Calculated properties

Calculations on dissociation of adsorbed Rh(hfac)(CO)2 into adsorbed Rh(hfac)(CO) and adsorbed CO on Rh(211) carrying 5.6 preadsorbed O atoms per nm² (1.78 nm² cell, hfac: hexafluoroacetylacetonate) with rev-vdW-DF2 yield a length of the breaking Rh-C bond in the transition state of 2.76 angstrom, a magnitude of the imaginary vibrational wavenumber at the saddle point, slab kept rigid of 122 cm-1, a net Bader charge on the adsorbate in the activated complex of -0.55 e and a ZPE(TS) − ZPE(reactant state) of -0.02 eV.